Relaxed structures from a DFT study of Si on Hf's site next to Ta on Hf's site in HfO2 (P21/c)

They can include metastable forms, forms that only their symmetry keeps from distorting, and reference structures, such as a clean host or a free molecule. Many lattices were held, and may come from another functional. Learned potentials proposed many of the starting structures, and made any amorphous part.

A supercell with the defect (30 Hf, 64 O, 1 Si and 1 Ta atoms, net moment 1 μB), relaxed in r2SCAN:
96
Lattice="1.7293 0 -10.4475 9.3624 0 5.2101 -5.1136 -10.3633 0.0068" pbc="T T T"
O -1.332 -8.695 -9.614
Hf 0.456 -2.317 -9.343
Si -1.934 -9.979 -8.732
O 4.405 -0.749 -8.675
O -0.769 -6.066 -8.641
O 1.056 -3.884 -7.964
O 1.09 -9.029 -7.931
O 1.554 -6.523 -7.734
O 1.462 -1.427 -7.677
O -1.697 -9.455 -7.137
O 3.375 -4.308 -7.035
Hf -0.021 -5.398 -6.755
Hf 5.081 -5.408 -6.752
Hf 5.16 -0.233 -6.692
Hf 2.214 -7.981 -6.297
Hf 2.176 -2.811 -6.323
Hf 7.31 -2.822 -6.306
O 3.914 -1.7 -6.051
O -1.21 -6.896 -6.038
O 3.896 -6.887 -6.042
O 5.589 -9.073 -5.523
O 0.624 -9.112 -5.33
O 0.617 -3.925 -5.335
O 5.743 -3.931 -5.342
O 6.234 -6.457 -5.118
O 1.112 -6.442 -5.119
O 1.121 -1.256 -5.097
O 6.228 -1.263 -5.102
O -2.153 -8.679 -4.478
O 2.92 -8.626 -4.409
O 2.936 -3.458 -4.41
O 8.081 -3.444 -4.444
Hf -0.467 -7.551 -4.152
Hf 4.685 -7.601 -4.121
Hf -0.456 -2.363 -4.149
Hf 4.646 -2.375 -4.133
Hf -3.357 -10.139 -3.71
Hf 1.762 -10.139 -3.675
Hf 1.767 -4.967 -3.693
Hf 6.885 -4.954 -3.713
O -1.653 -6.069 -3.407
O 3.489 -6.061 -3.426
O 3.472 -0.874 -3.418
O 8.575 -0.862 -3.431
O 0.171 -9.018 -2.723
O 0.19 -3.827 -2.725
O 5.308 -3.834 -2.73
O 5.193 -8.917 -2.613
O 0.672 -6.511 -2.5
O 5.825 -6.463 -2.513
O 0.645 -1.285 -2.501
O 5.779 -1.326 -2.498
O -2.613 -9.472 -1.821
O 2.476 -9.51 -1.791
O 2.495 -4.321 -1.797
O 7.634 -4.288 -1.828
Hf 9.387 -0.198 -1.577
Hf -0.898 -5.415 -1.515
Hf 4.217 -5.395 -1.546
Hf 4.215 -0.208 -1.532
Hf 1.325 -7.997 -1.096
Hf 6.39 -7.963 -1.111
Hf 1.297 -2.783 -1.092
Hf 6.453 -2.792 -1.096
O -2.091 -6.914 -0.774
O 3.045 -6.911 -0.81
O 3.045 -1.719 -0.812
O 8.142 -1.685 -0.785
O -0.253 -9.106 -0.103
O 4.87 -9.106 -0.08
O -0.242 -3.942 -0.116
O 4.858 -3.91 -0.112
O 0.147 -1.285 -0.059
O 0.243 -6.444 0.113
O 5.359 -6.435 0.093
O 5.362 -1.25 0.12
O 2.053 -8.636 0.822
O 7.181 -3.458 0.799
O 2.038 -3.395 0.828
Hf 3.781 -7.564 1.076
Hf -1.29 -7.539 1.093
Hf 3.794 -2.384 1.064
Hf 0.897 -10.149 1.531
Hf 0.893 -4.953 1.52
Hf 6.002 -4.961 1.514
O 2.626 -6.03 1.786
O 7.742 -0.857 1.868
O 4.407 -9.073 2.484
O 4.441 -3.85 2.491
O 4.924 -6.547 2.708
O 4.908 -1.344 2.728
O 1.668 -9.536 3.445
O 6.76 -4.303 3.401
Ta 8.485 -0.227 3.729
Hf 5.525 -8.017 4.12
O 7.24 -1.611 4.392

A supercell with the defect (30 Hf, 64 O, 1 Si and 1 Ta atoms, net moment 1 μB), relaxed in HSE06:
96
Lattice="1.7293 0 -10.4475 9.3624 0 5.2101 -5.1136 -10.3633 0.0068" pbc="T T T"
O -1.319 -8.706 -9.629
Hf 0.447 -2.317 -9.342
Si -1.921 -9.974 -8.732
O 4.402 -0.756 -8.662
O -0.778 -6.079 -8.627
O 1.067 -3.889 -7.973
O 1.103 -9.03 -7.94
O 1.543 -6.523 -7.727
O 1.44 -1.437 -7.667
O -1.684 -9.438 -7.148
O 3.385 -4.294 -7.052
Hf -0.026 -5.399 -6.757
Hf 5.075 -5.41 -6.752
Hf 5.158 -0.235 -6.69
Hf 2.219 -7.982 -6.297
Hf 2.178 -2.813 -6.324
Hf 7.314 -2.823 -6.307
O -1.221 -6.88 -6.021
O 3.886 -6.872 -6.023
O 3.904 -1.687 -6.037
O 5.595 -9.076 -5.535
O 5.756 -3.932 -5.351
O 0.635 -9.112 -5.338
O 0.627 -3.924 -5.344
O 6.224 -6.464 -5.11
O 1.101 -6.444 -5.112
O 1.11 -1.256 -5.089
O 6.213 -1.264 -5.096
O -2.144 -8.692 -4.494
O 8.089 -3.457 -4.462
O 2.928 -8.641 -4.424
O 2.946 -3.474 -4.428
Hf -0.473 -7.55 -4.153
Hf -0.46 -2.361 -4.151
Hf 4.679 -7.604 -4.119
Hf 4.639 -2.374 -4.134
Hf -3.354 -10.137 -3.71
Hf 1.764 -10.138 -3.675
Hf 1.771 -4.966 -3.693
Hf 6.888 -4.955 -3.714
O -1.662 -6.082 -3.391
O 3.48 -6.076 -3.409
O 3.461 -0.889 -3.403
O 8.563 -0.874 -3.415
O 0.18 -9.018 -2.731
O 0.204 -3.824 -2.734
O 5.318 -3.833 -2.74
O 5.2 -8.914 -2.612
O 0.661 -6.508 -2.493
O 5.816 -6.457 -2.506
O 0.633 -1.278 -2.494
O 5.767 -1.323 -2.491
O -2.605 -9.457 -1.836
O 2.483 -9.495 -1.808
O 2.505 -4.306 -1.815
O 7.643 -4.272 -1.846
Hf 9.382 -0.196 -1.578
Hf -0.903 -5.417 -1.515
Hf 4.212 -5.394 -1.548
Hf 4.209 -0.208 -1.532
Hf 1.329 -7.997 -1.097
Hf 6.39 -7.96 -1.11
Hf 1.299 -2.783 -1.091
Hf 6.458 -2.792 -1.099
O -2.1 -6.901 -0.759
O 3.036 -6.896 -0.794
O 3.036 -1.705 -0.797
O 8.131 -1.669 -0.769
O -0.242 -9.103 -0.112
O 4.88 -9.104 -0.084
O -0.228 -3.946 -0.124
O 4.87 -3.906 -0.121
O 0.13 -1.3 -0.066
O 0.233 -6.446 0.12
O 5.348 -6.436 0.099
O 5.352 -1.251 0.128
O 2.063 -8.651 0.804
O 7.192 -3.473 0.78
O 2.05 -3.41 0.811
Hf 3.777 -7.563 1.076
Hf -1.29 -7.537 1.093
Hf 3.794 -2.384 1.061
Hf 0.903 -10.147 1.531
Hf 0.897 -4.952 1.519
Hf 6.009 -4.959 1.512
O 2.616 -6.048 1.803
O 7.733 -0.871 1.886
O 4.417 -9.075 2.476
O 4.454 -3.853 2.482
O 4.913 -6.546 2.716
O 4.898 -1.345 2.737
O 1.68 -9.521 3.428
O 6.772 -4.286 3.384
Ta 8.481 -0.231 3.729
Hf 5.526 -8.018 4.117
O 7.225 -1.587 4.41

A supercell with the defect (30 Hf, 64 O, 1 Si and 1 Ta atoms, net moment 1 μB), relaxed in PBEsol:
96
Lattice="1.7293 0 -10.4475 9.3624 0 5.2101 -5.1136 -10.3633 0.0068" pbc="T T T"
O -1.345 -8.696 -9.61
Hf 0.459 -2.313 -9.345
Si -1.983 -9.994 -8.726
O 4.395 -0.756 -8.667
O -0.771 -6.064 -8.639
O 1.056 -3.875 -7.959
O 1.089 -9.028 -7.928
O 1.552 -6.523 -7.733
O 1.482 -1.413 -7.687
O -1.697 -9.46 -7.121
O 3.376 -4.31 -7.035
Hf -0.018 -5.402 -6.753
Hf 5.085 -5.412 -6.751
Hf 5.159 -0.235 -6.695
Hf 2.211 -7.986 -6.296
Hf 2.177 -2.814 -6.323
Hf 7.308 -2.824 -6.306
O -1.209 -6.896 -6.034
O 3.896 -6.889 -6.039
O 3.916 -1.704 -6.047
O 5.589 -9.075 -5.518
O 0.626 -9.112 -5.325
O 0.619 -3.925 -5.331
O 5.744 -3.93 -5.34
O 6.234 -6.454 -5.119
O 1.113 -6.441 -5.118
O 1.121 -1.253 -5.101
O 6.231 -1.261 -5.103
O -2.152 -8.673 -4.473
O 2.925 -8.626 -4.408
O 2.939 -3.456 -4.411
O 8.083 -3.442 -4.444
Hf 4.69 -7.595 -4.121
Hf -0.463 -7.545 -4.148
Hf -0.454 -2.358 -4.148
Hf 4.651 -2.369 -4.133
Hf -3.356 -10.133 -3.71
Hf 1.762 -10.134 -3.675
Hf 1.766 -4.96 -3.692
Hf 6.884 -4.948 -3.713
O -1.654 -6.066 -3.404
O 3.487 -6.062 -3.423
O 3.471 -0.873 -3.417
O 8.576 -0.864 -3.428
O 0.174 -9.017 -2.718
O 0.191 -3.826 -2.722
O 5.31 -3.833 -2.728
O 5.227 -8.937 -2.632
O 0.671 -6.512 -2.499
O 5.822 -6.467 -2.515
O 0.646 -1.286 -2.502
O 5.78 -1.327 -2.499
O -2.611 -9.474 -1.82
O 2.487 -9.505 -1.794
O 2.498 -4.318 -1.799
O 7.635 -4.29 -1.826
Hf 9.392 -0.204 -1.575
Hf -0.898 -5.422 -1.512
Hf 4.22 -5.398 -1.545
Hf 4.217 -0.213 -1.53
Hf 1.323 -8.001 -1.094
Hf 6.393 -7.967 -1.111
Hf 1.295 -2.788 -1.092
Hf 6.451 -2.797 -1.095
O -2.095 -6.918 -0.771
O 3.043 -6.908 -0.808
O 3.042 -1.719 -0.81
O 8.143 -1.686 -0.786
O -0.252 -9.107 -0.1
O 4.872 -9.104 -0.086
O -0.243 -3.939 -0.113
O 4.86 -3.909 -0.109
O 0.157 -1.27 -0.049
O 0.238 -6.444 0.114
O 5.358 -6.432 0.092
O 5.361 -1.249 0.118
O 2.057 -8.636 0.82
O 7.184 -3.456 0.8
O 2.04 -3.399 0.825
Hf 3.784 -7.557 1.077
Hf -1.297 -7.542 1.097
Hf 3.792 -2.376 1.067
Hf 0.895 -10.144 1.53
Hf 0.889 -4.95 1.521
Hf 6 -4.955 1.514
O 2.623 -6.031 1.789
O 7.743 -0.853 1.867
O 4.408 -9.073 2.484
O 4.441 -3.848 2.494
O 4.923 -6.547 2.707
O 4.909 -1.344 2.724
O 1.669 -9.537 3.446
O 6.76 -4.304 3.403
Ta 8.488 -0.228 3.726
Hf 5.523 -8.025 4.122
O 7.244 -1.614 4.394

A supercell with the defect (30 Hf, 64 O, 1 Si and 1 Ta atoms, net moment 1 μB), relaxed in RPBE:
96
Lattice="1.7293 0 -10.4475 9.3624 0 5.2101 -5.1136 -10.3633 0.0068" pbc="T T T"
O -1.374 -8.68 -9.574
Hf 0.473 -2.31 -9.346
Si -2.007 -10.006 -8.722
O -0.752 -6.038 -8.668
O 4.391 -0.742 -8.697
O 1.042 -3.864 -7.95
O 1.073 -9.027 -7.92
O 1.566 -6.526 -7.74
O 1.523 -1.393 -7.704
O -1.725 -9.497 -7.103
O 3.354 -4.341 -7.001
Hf -0.016 -5.398 -6.752
Hf 5.088 -5.406 -6.752
Hf 5.156 -0.232 -6.701
Hf 2.21 -7.982 -6.294
Hf 2.177 -2.805 -6.324
Hf 7.309 -2.819 -6.301
O -1.185 -6.93 -6.068
O 3.918 -6.918 -6.073
O 3.937 -1.733 -6.074
O 5.579 -9.081 -5.496
O 0.609 -9.116 -5.317
O 0.605 -3.927 -5.323
O 5.73 -3.93 -5.33
O 1.128 -6.436 -5.124
O 6.248 -6.448 -5.125
O 1.138 -1.25 -5.111
O 6.249 -1.258 -5.11
O -2.171 -8.647 -4.444
O 2.903 -8.594 -4.376
O 2.917 -3.424 -4.377
O 8.068 -3.414 -4.413
Hf -0.459 -7.55 -4.148
Hf 4.693 -7.598 -4.122
Hf -0.452 -2.364 -4.148
Hf 4.654 -2.374 -4.133
Hf -3.356 -10.138 -3.708
Hf 1.762 -10.138 -3.673
Hf 1.765 -4.964 -3.69
Hf 6.885 -4.948 -3.712
O 3.509 -6.03 -3.455
O 8.599 -0.837 -3.457
O -1.634 -6.039 -3.434
O 3.495 -0.842 -3.448
O 0.161 -9.015 -2.71
O 0.173 -3.827 -2.713
O 5.295 -3.831 -2.718
O 5.218 -8.94 -2.634
O 0.686 -6.516 -2.506
O 5.836 -6.473 -2.521
O 0.663 -1.293 -2.507
O 5.797 -1.331 -2.505
O -2.628 -9.502 -1.791
O 2.47 -9.536 -1.761
O 2.474 -4.349 -1.763
O 7.614 -4.319 -1.792
Hf 9.399 -0.201 -1.579
Hf -0.895 -5.417 -1.513
Hf 4.222 -5.394 -1.544
Hf 4.221 -0.21 -1.529
Hf 1.323 -7.998 -1.092
Hf 6.395 -7.966 -1.113
Hf 1.295 -2.783 -1.089
Hf 6.449 -2.793 -1.091
O -2.079 -6.946 -0.797
O 3.065 -6.939 -0.838
O 3.065 -1.751 -0.842
O 8.166 -1.715 -0.817
O -0.267 -9.111 -0.092
O 4.858 -9.108 -0.081
O -0.26 -3.936 -0.106
O 4.844 -3.914 -0.1
O 0.186 -1.246 -0.039
O 0.25 -6.441 0.108
O 5.375 -6.43 0.086
O 5.374 -1.247 0.112
O 7.162 -3.426 0.835
O 2.035 -8.603 0.855
O 2.013 -3.366 0.861
Hf -1.302 -7.551 1.096
Hf 3.786 -7.56 1.077
Hf 3.787 -2.38 1.069
Hf 0.895 -10.149 1.533
Hf 0.887 -4.955 1.523
Hf 5.996 -4.961 1.518
O 2.648 -5.995 1.753
O 7.762 -0.826 1.837
O 4.393 -9.072 2.495
O 4.425 -3.843 2.505
O 4.938 -6.552 2.702
O 4.919 -1.345 2.716
O 6.738 -4.336 3.436
O 1.651 -9.565 3.479
Ta 8.495 -0.221 3.729
Hf 5.523 -8.024 4.13
O 7.277 -1.651 4.362
